DFT results

We ran HSE06 hybrid DFT on intermetallic HfAuLi2 in F-43m, cubic (in the HfAuZn2 lattice) and found that its calculated band gap is 0.00 eV.
We ran MACE-MPA-0 (machine-learned potential) on SnPb3O4 in I4mm and found that its lowest optical phonon at the zone centre (negative if imaginary) is 52.11 cm⁻¹.
When AgHg2GaTe4 (silver mercury gallium telluride) in I-42m, tetragonal is calculated with DFT (PBEsol), the bulk modulus is 45 GPa.
We ran HSE06 hybrid DFT on MgZn2Te3 (magnesium zinc telluride) in P3m1, trigonal and found that its volume is 30.6 Å³ per atom.